[r2SCAN-D4//ωB97X-D3(BJ)] electron-attachment-induced fragmentation of vapor-phase GaCl(OH)2 into Ga(OH)2⁻ and neutral Cl (remark: not checked against measurements): thermodynamic threshold energy at 0 K = 2.27 eV